{"formula": "GeSi₂N₄", "sg": "P2₁/m, #11", "case": "biaxially strained by +3% in the (001) plane", "xc": "PBEsol", "hole mass (harmonic mean over directions) [m_e]": 1.074, "mean in-plane stress, positive in tension [GPa]": 11.51}
{"formula": "SnMg₂SiO₆", "sg": "Cc, #9", "xc": "AM05", "remark": "doubtful", "hole mass (harmonic mean over directions) [m_e]": 3.284}
{"formula": "magnesium cadmium zinc oxide MgCdZn₂O₄", "sg": "Pm, #6", "case": "+1% uniaxial strain parallel to [001]", "xc": "LDA", "hole mass (harmonic mean over directions) [m_e]": 0.533, "energy relative to the unstrained cell [meV/atom]": 0.385, "uniaxial stress, positive in tension [GPa]": 1.039}
{"formula": "yttrium scandium gallium nitride YScGa₂N₄", "sg": "P2/m, #10", "xc": "PBE", "hole mass (harmonic mean over directions) [m_e]": 0.637}
{"formula": "AsTaO₄", "sg": "Cmmm, #65", "xc": "PBEsol", "hole mass (harmonic mean over directions) [m_e]": 2.060}
{"formula": "ZnPbSSe", "sg": "P3m1, #156", "xc": "vdW-DF2", "hole mass (harmonic mean over directions) [m_e]": 0.675}
{"formula": "magnesium zinc oxide Mg₂ZnO₃", "sg": "P3̄m1, #164", "case": "biaxially strained by +1% in the (112̄0) plane", "xc": "PBEsol", "hole mass (harmonic mean over directions) [m_e]": 1.058, "energy relative to the unstrained cell [meV/atom]": 1.908, "mean in-plane stress, positive in tension [GPa]": 3.475}
{"formula": "KNaTiO3", "sg": "C2/c", "case": "+1.5% uniaxial strain along [010]", "xc": "PBE", "remark": "doubtful", "hole mass (harmonic mean over directions) [m_e]": 2.700}
{"formula": "K₂SnCl₆ (potassium chlorostannate)", "sg": "P2₁/c, #14", "xc": "LDA", "remark": "doubtful", "hole mass (harmonic mean over directions) [m_e]": 1.941}
{"formula": "TiHfPbSrO₆", "sg": "Pmmm, #47", "xc": "LDA", "hole mass (harmonic mean over directions) [m_e]": 0.485}
{"formula": "Sn₂Mg₂SiO₈", "sg": "C2/m, #12", "xc": "PBE", "hole mass (harmonic mean over directions) [m_e]": 2.286}
{"formula": "TiPBr", "sg": "P3m1, #156", "xc": "r2SCAN", "hole mass (harmonic mean over directions) [m_e]": 1.106}
{"formula": "La2ScAlO6", "sg": "I4/m", "case": "+3% biaxial strain in the (001) plane, other dimensions held", "xc": "PBE", "remark": "doubtful", "hole mass (harmonic mean over directions) [m_e]": 3.306}
{"formula": "GaB₇N₈", "sg": "Imm2, #44", "case": "pressurized to 1 GPa", "xc": "r2SCAN+D4", "hole mass (harmonic mean over directions) [m_e]": 0.783}
{"formula": "Sb2S3", "case": "sheet, +0.8% biaxial strain in its plane", "xc": "revPBE+D3(BJ)", "remark": "doubtful", "hole mass (harmonic mean over directions) [m_e]": 0.450}
{"formula": "InAl3P4", "sg": "P3m1", "case": "+1% biaxial strain in the (11-20) plane", "xc": "PBEsol", "hole mass (harmonic mean over directions) [m_e]": 0.345}
{"formula": "LiCH3O3", "sg": "Pna21", "case": "-0.5% biaxial strain in the (001) plane", "xc": "PBE+D3(BJ)", "remark": "doubtful", "hole mass (harmonic mean over directions) [m_e]": 5.267}
{"formula": "LiNbO₃ (lithium metaniobate)", "sg": "C2/m, #12", "case": "biaxially strained by -2.25% in the (010) plane", "xc": "PBE", "hole mass (harmonic mean over directions) [m_e]": 1.478, "energy relative to the unstrained cell [meV/atom]": 5.011, "mean in-plane stress, positive in tension [GPa]": -2.784}
{"formula": "Zn₃Mg₂S₄Se", "sg": "R3m, #160", "case": "+3% uniaxial strain parallel to [112̄0]", "xc": "PBEsol", "hole mass (harmonic mean over directions) [m_e]": 0.609}
{"formula": "HfPtS4", "sg": "P2/m", "xc": "GLLB-SC", "hole mass (harmonic mean over directions) [m_e]": 0.579}
{"formula": "Li2GaInO4", "sg": "C2/m", "xc": "r2SCAN", "remark": "doubtful", "hole mass (harmonic mean over directions) [m_e]": 1.301}
{"formula": "AlB₃As₄", "sg": "Imm2, #44", "xc": "r2SCAN+D3(BJ)", "hole mass (harmonic mean over directions) [m_e]": 0.496}
{"formula": "PbCdTe2", "sg": "P3m1", "xc": "LDA", "hole mass (harmonic mean over directions) [m_e]": 0.409}
{"formula": "W₃MoS₆Se₂", "sg": "Cm, #8", "case": "-1.6% uniaxial strain parallel to [001]", "xc": "GFN1-xTB (tight binding)", "remark": "doubtful", "hole mass (harmonic mean over directions) [m_e]": 1.429}